Calculated properties

- hafnium zirconate (Pc), O_i–Si_Hf center, polar orthorhombic phase, alternating Hf and Zr (001) layers, charge state -2, one O site coordinated by 2 Hf (2.04–2.13 Å) and 1 Zr (2.17 Å), the other by 2 Zr (2.03–2.16 Å) and 1 Hf (2.13 Å): r2SCAN Zr Bader charge (one atom, 2.5 Å from the defect center) 2.65 e, O Bader charge (one atom, 2.6 Å from the defect center) -1.30 e, O Bader charge (one atom, 2.7 Å from the defect center) -1.51 e, Zr Bader charge (one atom, 3.1 Å from the defect center) 2.64 e, O Bader charge (one atom, 3.4 Å from the defect center) -1.31 e, average Bader charge of 2 Zr atoms 3.5 Å from the defect center 2.67 e